{"compound": "clean Al(111)", "system": "ordered monolayer of the phosphonic acid C6H7O3P (R-PO(OH)2 → RPO3H* + ½ H2, R = phenyl), coverage 3.63 molecules nm⁻², 1 per surface cell", "method": "rev-vdW-DF2", "remark": "not checked against measurements", "work function of the surface without the monolayer [eV]": 4.25}